Simulation summary

Crystal & Symmetry & System & Method & Remark & Result \\
\hline
wurtzite AlN containing 16.7 at.% gadolinium relative to total cations & - & film orientation (0001), -3% biaxial strain, Al40Gd8N48 simulation cell, one quasi-random structure & DFT (PBEsol) & the same calculation in r2SCAN+rVV10 missed its lab check & optical permittivity perpendicular to c 5.29; optical permittivity along c 5.48 \\
Al/Cl co-substituted rutile TiO2 (1 Ti-site Al and 1 O-site Cl per 8 f.u.) & - & stress-free monoclinic cell (Cm), most stable ordering examined, axes of the rutile prototype with a ≤ b, constant-strain values for one domain at 0 K & DFT (LDA) & the same calculation in r2SCAN+rVV10 missed its lab check; the cell is polar, so this may be a frozen ferroelectric's response; undoped rutile TiO2 comes out much too soft & mean static permittivity 79.1; static permittivity along a 71.0; static permittivity along b 71.0; static permittivity along c 95.3 \\
clean Cu(111) & - & HfCl4 adsorbed on a full inhibitor layer of ethanethiol (bound by EtSH → C2H5S* + ½ H2; 6.1 per nm²), less one molecule per cell,, in-plane cell area 1.48 nm², pressure of the gas 10 Pa & transition-state theory on rev-vdW-DF2//r²SCAN+rVV10 & not checked against measurements; the inhibitors move aside, over an unknown barrier; with estimated vibrations & log10 of the equilibrium fractional coverage by the intact molecule, ignoring reactions (250 °C) -5.2 \\
(334)/[1-10] STGB in C11b WSi2 & - & - & PBEsol + spin-orbit coupling + Landauer transport & the same calculation in r2SCAN missed its lab check on pure metals' clean boundaries; sensitive to the cell, as the crystal has few channels & specific resistance 15.3 fΩ m²; mean electron reflection probability 69.1 %; Landauer conductance per area 0.04522 ×10¹⁵ S/m² \\
dissociative electron capture by gaseous ZrCl3 to give ZrCl2⁻ and atomic chlorine & - & - & ωB97M-V//ωB97X-D3(BJ) & not checked against measurements & thermochemical threshold energy at 0 K 3.72 eV \\
aqueous cleavage of the Si-O bond of SiF3-OSO2OH (a cluster model of SiO2 in sulfuric acid) by HF & - & 3 additional explicit water molecules, 1 M etchant, associative mechanism & r²SCAN-D4/SMD//B3LYP-D4 & this method missed its lab check; the change with temperature is unreliable & log10 of the Eyring rate per bond in s⁻¹ (80 °C, 1 mol/L of etchant) 10.1 \\
wurtzite GaN & - & Ca–vacancy pair moving on the Ga sublattice, path: the lowest for long-range travel within one plane, charge -4 & DFT (r2SCAN) & the pair may not be bound; a rival form or path lies close; not checked against measurements & lowest principal value of the saddle's elastic dipole less the ground state's orientation average (positive if it expands the crystal) -11.5 eV; middle principal value of the saddle's elastic dipole less the ground state's orientation average (positive if it expands the crystal) -4.3 eV; highest principal value of the saddle's elastic dipole less the ground state's orientation average (positive if it expands the crystal) 6.0 eV \\
Au adatom on free-standing graphene with a 21.8° tilt grain boundary of pentagon-heptagon pairs & - & adatom at its adsorption site, supercell with 96 sheet atoms & r²SCAN+rVV10 & - & work function (on the atom's side) 4.59 eV \\
Mo & Im-3m & Al on Mo's site & DFT (r2SCAN) & not checked against measurements & solution energy (against bulk Al) -0.64 eV \\
antipolar orthorhombic (Pbca) Hf0.5Zr0.5O2 with Ga on 6.25% of the cation sites and compensating vacancies on 1.56% of the O sites & - & clamped to the polar phase's (001) plane at -1% biaxial strain, in its own lowest orientation, one quasi-random Hf15Zr15Ga2O63 cell & r²SCAN+rVV10 & - & effective coordination number of O 3.4; mean bond length of O 2.121 Å \\
GaAs & F-43m & As vacancy at the As-core 90° Shockley partial, Burgers vector 1/6⟨112⟩, line along ⟨110⟩, glide plane (111), core structure: glide set, with the double-period reconstruction, one defect per 16.0 Å of line & HSE06 on r²SCAN geometries & not checked against measurements; a neighbour fills the vacancy at the core or in the bulk & most stable charge state (at the core, Fermi level at mid-gap) -1 e; most stable charge state (in the bulk, Fermi level at mid-gap) 1 e; transition level above the bulk valence band (+3/+1, in the bulk) 0.08 eV; transition level above the bulk valence band (+1/-1, in the bulk) 0.80 eV; transition level above the bulk valence band (-1/-3, in the bulk) 1.13 eV \\
Pt5P2 & C2/c & r²SCAN geometry, b < c < a setting & hybrid DFT (HSE06) & - & mean Fermi velocity 5.62 ×10⁵ m/s \\
elementary step Si3H8(ads) + Cl(ads) → SiH3SiH2SiH2(ads) + HCl(ads) on the Si-terminated (10-12) surface of TaSi2 & - & - & rev-vdW-DF2 & this method missed its lab check; only an estimate, as no saddle converged; the top lies below the separated reactants or products & activation barrier from the separately adsorbed reactants 0.45 eV \\
Si(111) terminated with one F per outermost Si atom & - & etch step (*Si)3Si• + CF3I(g) → (*Si)3SiI + CF3(g) (the dangling bond taking I from CF3I), surface unit cell of 1.15 nm² & r²SCAN+rVV10 & not checked against measurements & adsorption energy before reaction (negative if bound) -0.39 eV; reaction energy (from the separated reactants to the separated products) -0.65 eV; reaction energy (from the separated reactants to the adsorbed products, before desorption) -0.84 eV; desorption energy of the gaseous product 0.18 eV \\
gaseous Fe(CO)5 & - & name: pentacarbonyliron & ωB97M-V without VV10//ωB97X-D3(BJ) & not checked against measurements & mean static electronic polarizability 15.2 Å³ \\
gaseous Rh(thd) & - & name: (2,2,6,6-tetramethyl-3,5-heptanedionato)rhodium & ωB97X-D3(BJ) & a ground state's spin is unsure & Hirshfeld charge on the Rh atom 0.25 e; Hirshfeld charge on the 2,2,6,6-tetramethyl-3,5-heptanedionato ligand -0.25 e \\